Calculations on a surface Hf atom (bonded to 6 O, and to C of the adsorbate; 1.1 Å below the adsorbate-free surface's top heavy atom) beside reacted AlMe2(OiPr) (split into C4H10AlO (on Hf and O) and CH3 (on Hf)) on bare m-HfO2(001) surface (coverage 0.95 per nm²) with HSE06 ΔSCF on r2SCAN+rVV10 geometries (remark: its lab check passed, but had no case like this; the surface is metastable, as it has a lower form; other products may be lower; less sure for a transition metal in a compound) yield a ΔEB(Hf 4f7/2) relative to the substrate line of -0.12 eV.